First-principles data

wet-etch step in which aqueous H3PO4 and H3O⁺ together break the Si-O bond of the SiGe oxide model Si(OH)3-OGe(OH)3, with 3 extra water molecules treated explicitly, 1 mol L⁻¹ preassembled etchant, via an associative pathway; ωB97M-V/SMD//B3LYP-D4 (remark: this method missed its lab check); electronic energy of the reactant complex relative to the separated reactants -61.0 kJ/mol; electronic energy of the first transition state relative to the separated reactants (Si-O forms) -40.1 kJ/mol; electronic energy of the first intermediate relative to the separated reactants (adduct) -42.1 kJ/mol; electronic energy of the second transition state relative to the separated reactants (H transfer) -17.0 kJ/mol; electronic energy of the second intermediate relative to the separated reactants (adduct) -24.1 kJ/mol; electronic energy of the third transition state relative to the separated reactants (Si-O breaks) -24.4 kJ/mol